Simulation summary

Task: estimate the PBEsol result for PtCu6 (R-3m) (at 5 GPa).
Answer: density of states within about 0.2 eV of the Fermi level 0.320 states/eV per atom

Q: What does r²SCAN give for ZrNbCN (#123)?
A: The density of states within about 0.2 eV of the Fermi level is 0.348 states/eV per atom and the mean Fermi velocity is 8.135 10⁵ m/s.

Q: What does r²SCAN give for Sn$_2$SbI (#187)?
A: The density of states within about 0.2 eV of the Fermi level is 0.138 states/eV per atom, the Poisson's ratio (Hill average) is 0.297, the longitudinal speed of sound in a polycrystal is 3.007 km/s, the transverse speed of sound in a polycrystal is 1.617 km/s and the elastic Debye temperature is 165.5 K.

Q: What does PBE give for Ti$_2$W$_3$ (#69)?
A: The density of states within about 0.2 eV of the Fermi level is 1.149 states/eV per atom.

Task: estimate the r²SCAN result for CaF2-type CoSi$_2$ (under biaxial strain of +2% in the (001) plane, other dimensions fixed).
Answer: density of states within about 0.2 eV of the Fermi level 0.328 states/eV per atom and mean Fermi velocity 7.845 10⁵ m/s

Q: What does PBE give for LaCoCuSi$_2$ (#119)?
A: The density of states within about 0.2 eV of the Fermi level is 0.694 states/eV per atom, the spin polarisation near the Fermi level is -26.80 % and the largest spin moment on one atom is 0.595 μB.

Q: What does WC give for Co$_2$RuSi (#225)?
A: The density of states within about 0.2 eV of the Fermi level is 1.344 states/eV per atom, the mean Fermi velocity is 2.174 10⁵ m/s, the spin polarisation near the Fermi level is -55.71 % and the largest spin moment on one atom is 1.323 μB.

Q: What does revPBE give for Ag$_3$Cu$_3$Sn$_2$ (#25) (+1.5% shear, axes [010] and [001])?
A: The density of states within about 0.2 eV of the Fermi level is 0.281 states/eV per atom.

Task: estimate the LDA result for YSb (Fm-3m) (on the lattice of YAs).
Answer: density of states within about 0.2 eV of the Fermi level 0.156 states/eV per atom, mean Fermi velocity 8.227 10⁵ m/s, shear modulus (Hill average) 55.18 GPa, Young's modulus (Hill average) 146.6 GPa, elastic constant C11 364.1 GPa and elastic constant C12 31.96 GPa

Task: estimate the PBE result for B31 NiSi (under biaxial strain of -1.5% in the (100) plane, other dimensions fixed).
Answer: density of states within about 0.2 eV of the Fermi level 0.281 states/eV per atom, energy relative to the unstrained cell 6.882 meV/atom and mean in-plane stress, positive in tension -6.102 GPa

Task: estimate the LDA result for SbBN$_2$ (#187) (in the AlBN$_2$ lattice).
Answer: density of states within about 0.2 eV of the Fermi level 0.381 states/eV per atom

Task: estimate the LAK result for Zr$_5$CN$_4$ (#12) (under biaxial strain of +1.6% in the (100) plane).
Answer: density of states within about 0.2 eV of the Fermi level 0.289 states/eV per atom